Computed values

Q: What does PBEsol, Reuss's bound at 300 K give for LuScNi2B8 (space group Amm2)?
A: The PBEsol Reuss bulk modulus KR at 300 K is 207.7 GPa.

Task: estimate the r2SCAN+rVV10, averaged at 300 K result for LiSr2CuAs2 (space group Pmmn).
Answer: average hole effective mass 0.294 m_e